Computed values

We ran r2SCAN with HSE06 band edges on Ca on V's site in Ca2VO4Cl (space group Pbcm) and found that its zero-phonon line energy E_ZPL for capture of a hole by the defect with charge -1 is 2.49 eV, its relaxation energy for hole capture in charge state -1 is 1.50 eV, its luminescence band maximum for radiative capture of a hole by the defect with charge -1 is 1.00 eV and its free-to-bound emission linewidth at 300 K (hole capture in charge state -1) is 0.67 eV. When S on Cd's site in Cd3TeS2 (space group Fdd2) (site 16b at 0.02 0.08 0.51) is calculated with r2SCAN+rVV10 with HSE06 band edges (remark: further charges may be stable), the zero-phonon line energy E_ZPL for capture of a hole by the defect with charge -1 is 1.21 eV, the relaxation energy for hole capture in charge state -1 is 0.65 eV, the mean phonon energy ħω for hole capture at q = -1 is 11 meV, the S (Huang–Rhys, lower bound) for h⁺ capture at q = -1 is 59.0, the classical nonradiative hole-trapping barrier (defect charge -1 before capture) is 0.12 eV and the luminescence band maximum for radiative capture of a hole by the defect with charge -1 is 0.56 eV. We ran r2SCAN with HSE06 band edges on a vacant sulfur site in CdBeS2 (space group I-42d) and found that its zero-phonon line (ZPL) for electron capture at q = +2 is 1.94 eV, its lattice reorganization energy λ (e⁻ capture, initial q = +2) is 1.15 eV, its average phonon energy for electron capture in charge state +2 is 17 meV, its Huang–Rhys factor S (lower bound, electron capture, q = +2) is 68.7, its classical barrier for electron capture by multiphonon emission at a center of charge +2 is 0.13 eV and its PL peak position for radiative electron capture by the +2 charge state is 0.79 eV. When a nitrogen atom occupying an oxygen lattice site in Ca6SnO8 (space group Fm-3m) (at (0.22, 0, 0) on a 24e lattice site) is calculated with r2SCAN with HSE06 band edges, the zero-phonon line energy E_ZPL for capture of a hole by the defect with charge -1 is 2.56 eV, the relaxation energy for hole capture in charge state -1 is 0.97 eV, the mean phonon energy ħω for hole capture at q = -1 is 54 meV, the S (Huang–Rhys, lower bound) for h⁺ capture at q = -1 is 17.9, the classical nonradiative hole-trapping barrier (defect charge -1 before capture) is 0.65 eV and the luminescence band maximum for radiative capture of a hole by the defect with charge -1 is 1.59 eV.